{"compound": "Rb2LiScF6", "space_group": "Fm-3m", "method": "r2SCAN", "density-of-states mass of conduction electrons [mₑ]": 24, "conduction band effective density of states N_c at 300 K [cm^-3]": 3e+21, "splitting between the lowest and second-lowest conduction bands [eV]": 0.00, "effective mass of a hole (m*_h) [mₑ]": 4.8, "hole DOS mass m_dh [mₑ]": 17, "effective DOS N_v (T = 300 K) [cm^-3]": 1.7e+21}
{"compound": "KPb2BiCl8", "space_group": "P2/m", "method": "r2SCAN + spin-orbit coupling", "valence-band spin splitting [meV]": 0.00, "valence-band spin-splitting strength α_v [eV Å]": 0.00, "spin-orbit-induced spin splitting in the conduction band [meV]": 0.00, "conduction band spin splitting parameter α_c [eV Å]": 0.00}
{"compound": "UCl2F2", "space_group": "C2/m", "method": "r2SCAN+rVV10", "average atomic basin volume of uranium from Bader analysis [Å3]": 18.0, "average atomic basin volume of chlorine from Bader analysis [Å3]": 29.6, "average atomic basin volume of fluorine from Bader analysis [Å3]": 16.1}
{"compound": "KIn(C2O4)2·4H2O", "space_group": "I4_1/a", "method": "r2SCAN+rVV10", "n(H 1s) per atom summed over filled states": 0.4, "normalized first moment of the occupied H 1s projected density of states about the VBM [eV]": -6.04, "n(C 2p) per atom summed over filled states": 1.9, "normalized first moment of the occupied C 2p projected density of states about the VBM [eV]": -6.15, "n(O 2p) per atom summed over filled states": 4.8, "normalized first moment of the occupied O 2p projected density of states about the VBM [eV]": -2.95}
{"compound": "Sr3Pt8Ge", "space_group": "R3m", "method": "r2SCAN", "Bader partial charge averaged over Sr sites [e]": 1.40, "Bader partial charge averaged over Pt sites [e]": -0.58, "Bader partial charge averaged over Ge sites [e]": 0.40}
{"compound": "FeSi2", "space_group": "P4/mmm", "method": "r2SCAN", "Fe-site V_zz [×10²¹ V/m²]": -5.41, "electric field gradient asymmetry η at the iron nucleus": 0.00, "Si-site V_zz [×10²¹ V/m²]": -2.91, "electric field gradient asymmetry η at the silicon nucleus": 0.00}
{"compound": "Tl6Br3ClF2", "space_group": "C2/m", "method": "r2SCAN+rVV10", "nearest-neighbour Tl–F distance [angstrom]": 2.73, "nearest-neighbour Tl–Cl distance [angstrom]": 3.09, "nearest-neighbour Tl–Br distance [angstrom]": 3.13}
{"compound": "ordered ScTe0.75Se0.25", "space_group": "Cmmm", "method": "r2SCAN", "calculated electronic band gap [eV]": 0.00}
{"compound": "La5In4Ge", "space_group": "P4/mmm", "method": "r2SCAN", "width of the energy range where the principal components of Re ε differ in sign [eV]": 0.00, "mean interband ε″ (800–2500 nm)": 39}
{"compound": "ScTi3Pd12", "space_group": "P4/mmm", "method": "r2SCAN", "n(Sc 3d) per atom summed over filled states": 1.7, "E_F-referenced center of mass of the occupied Sc 3d partial DOS [eV]": -2.79, "n(Ti 3d) per atom summed over filled states": 2.6, "E_F-referenced center of mass of the occupied Ti 3d partial DOS [eV]": -2.69, "n(Pd 4d) per atom summed over filled states": 9.3, "E_F-referenced center of mass of the occupied Pd 4d partial DOS [eV]": -3.26}
{"compound": "CaCrAmO4", "space_group": "P-1", "method": "r2SCAN+U", "electron effective mass at 2° from the b axis [mₑ]": 9.6}
{"compound": "Y3CuSi2", "space_group": "Pnma", "method": "r2SCAN", "Bader partial charge averaged over Y sites [e]": 1.58, "Bader partial charge averaged over Cu sites [e]": -1.05, "Bader partial charge averaged over Si sites [e]": -1.84}
{"compound": "Ni4AlAs3", "space_group": "P-6m2", "method": "r2SCAN", "unscreened Drude plasma frequency ħω_p [eV]": 5.49, "smallest principal Drude plasma energy ħω_p [eV]": 3.78, "first (lowest) plasmon energy [eV]": 19.35, "plasmonic quality factor −ε_1/ε_2 at 633 nm": 0.29, "opaque-surface solar absorptance α_sol [%]": 37, "luminous transmittance of a 10 nm thick film [%]": 28}
{"compound": "NpCd11", "space_group": "Pm-3m", "method": "r2SCAN", "average atomic basin volume of neptunium from Bader analysis [Å3]": 26.2, "average atomic basin volume of cadmium from Bader analysis [Å3]": 22.2}
{"compound": "MnPd5Al", "space_group": "P4/mmm", "method": "r2SCAN", "ΔE_f [eV per atom]": -0.48}
{"compound": "Ca2PbSnS4", "space_group": "P2/m", "method": "r2SCAN", "energy above the ground-state hull [meV atom⁻¹]": 59, "energy of cohesion [eV per atom]": 4.22, "volumetric mass density [g cm⁻³]": 4.50, "formation energy with SOC [eV per atom]": -1.423}